{"formula": "Yb3LuCo8", "sg": "P-4m2", "xc": "optB88-vdW", "remark": "4f moments left out", "D(E) averaged from about 0.4 eV below to about 0.4 eV above E_F [states/eV per atom]": 1.311, "spin polarization P close to the Fermi level [%]": -40.52, "largest single-site spin moment (m_max) [μ_B]": 0.856}
{"formula": "Si6SnC2Ge3", "sg": "Fmm2", "xc": "optB86b-vdW", "remark": "doubtful: it includes the strain energy of another functional's geometry", "E_form [eV atom⁻¹]": 0.30}
{"formula": "TaTiN2", "sg": "P321", "case": "on the lattice of TaMoN2", "xc": "GGA-PBEsol", "phonon-limited basal-plane resistivity at 300 K [μΩ·cm]": 41.06, "c-axis electron-phonon resistivity at 300 K [μΩ·cm]": 39.47, "total EPC strength λ": 0.363, "electron mean free path (EMFP) at 300 K [nm]": 6.035}
{"formula": "AuCu2Zn", "sg": "P4/mmm", "xc": "PET-OMat-S (machine-learned potential)", "second-order elastic constant C44 [GPa]": 56.35, "Poisson's ratio (Hill)": 0.368, "longitudinal wave velocity of the polycrystalline aggregate [km/s]": 3.901, "S-wave velocity of the polycrystalline material [km/s]": 1.782, "elastic Debye temperature θ_D [K]": 248.3}
{"formula": "CaMnCr4Se8", "sg": "F-43m", "case": "+1% uniaxial strain along [111]", "xc": "WC", "largest single-site spin moment (m_max) [μ_B]": 4.182}
{"formula": "CuAuSn", "sg": "I4/mmm", "xc": "DFT-LDA", "D(E) averaged from about 0.2 eV below to about 0.2 eV above E_F [states/eV per atom]": 0.284}
{"formula": "Cd2ZnS3", "sg": "P63mc", "xc": "PET-MAD-S 1.6 (machine-learned potential)", "directionally averaged lattice thermal conductivity κ_L at 300 K [W/(m K)]": 6.722, "κ_ph(300 K) perpendicular to the c axis [W/(m K)]": 6.829, "lattice thermal conductivity κ_L along c at 300 K [W/(m K)]": 6.508, "isotopically pure lattice thermal conductivity κ_pure at 300 K, averaged over x, y and z [W/(m K)]": 6.967}
{"formula": "ScZr3", "sg": "P4/mmm", "case": "in the YZr3 lattice", "xc": "WC", "D(E) averaged from about 0.2 eV below to about 0.2 eV above E_F [states/eV per atom]": 1.595, "average Fermi velocity [10⁵ m/s]": 2.116}
{"formula": "Ba3GeO5", "sg": "P-43m", "xc": "rVV10", "theoretical energy gap [eV]": 1.97}
{"formula": "GaAl3P3Sb", "sg": "Pmm2", "xc": "GFN1-xTB (tight binding)", "atomic volume [Å3/atom]": 22.5}
{"formula": "Ta2SiGe", "sg": "P2/m", "xc": "HSE", "D(E) averaged from about 0.2 eV below to about 0.2 eV above E_F [states/eV per atom]": 0.318, "average Fermi velocity [10⁵ m/s]": 9.476, "modulus of rigidity (Hill average) [GPa]": 95.04, "Hill-averaged Young's modulus [GPa]": 243.5, "Poisson's ratio (Hill)": 0.281, "longitudinal wave velocity of the polycrystalline aggregate [km/s]": 5.122}
{"formula": "MnGa4", "sg": "Im-3m", "case": "(001) plane strained biaxially by -1%", "xc": "HISS", "magnetic moment [μB per atom]": 0.00}
{"formula": "WPt5Al4", "sg": "P4/mmm", "xc": "LAK", "D(E) averaged from about 0.2 eV below to about 0.2 eV above E_F [states/eV per atom]": 0.486}
{"formula": "Sr2Ca", "sg": "R-3m", "xc": "HSE", "D(E) averaged from about 0.2 eV below to about 0.2 eV above E_F [states/eV per atom]": 1.042, "average Fermi velocity [10⁵ m/s]": 3.769}
{"formula": "FrOsF6", "sg": "R-3m", "xc": "RS-DDH", "largest single-site spin moment (m_max) [μ_B]": 2.414}
{"formula": "LiPd2Ni9", "sg": "P-3m1", "xc": "GGA-PBEsol", "magnetic moment [μB per atom]": 0.49}
{"formula": "SrH2SeS", "sg": "P3m1", "xc": "PET-MAD-S 1.6+D3(BJ) (machine-learned potential)", "highest Gamma-point phonon wavenumber of the calculated cell [cm-1]": 2714, "mixing energy relative to SrH2S2 and SrH2Se2 in the P-3m1 structure [meV atom⁻¹]": 2.688}
{"formula": "Ag2Rh5", "sg": "I4/mmm", "xc": "HSE", "D(E) averaged from about 0.2 eV below to about 0.2 eV above E_F [states/eV per atom]": 0.716}
{"formula": "antifluorite Li2O", "case": "+0.5% uniaxial deformation along [001]", "experiment": "unstrained Li2O (cubic, Fm-3m): refractive index 1.644 (at 589 nm, 298 K)", "xc": "HSE06+BSE", "electron–hole binding energy of the lowest direct excitonic state [eV]": 0.963, "excitation energy of the lowest-lying bright excitonic state [eV]": 6.074, "refractive index n at 589 nm with electron-hole interaction": 1.830}
{"formula": "TaNbGe", "sg": "Fmmm", "case": "in the TaNbSi lattice", "xc": "r²SCAN", "remark": "without LO-TO splitting", "highest-frequency Γ mode without LO–TO splitting [cm-1]": 335}
{"formula": "BaNiRuGe2", "sg": "F222", "xc": "r²SCAN", "theoretical density [g/cc]": 7.060, "mean NN distance [Å]": 2.598, "avg. distance from Ba to its 16 NNs [Å]": 3.600}
{"formula": "LiScSSe", "sg": "Cc", "xc": "DFT-LDA", "remark": "doubtful: it includes the strain energy of another functional's geometry", "E_form [eV atom⁻¹]": -1.53}
{"formula": "NaHgInBr6", "sg": "P312", "xc": "PET-OMat-S+D3(BJ) (machine-learned potential)", "compression modulus [GPa]": 20}
{"formula": "Al3P2As", "sg": "P3m1", "case": "(0001) plane strained biaxially by +1.5%", "xc": "TASK", "theoretical energy gap [eV]": 2.37}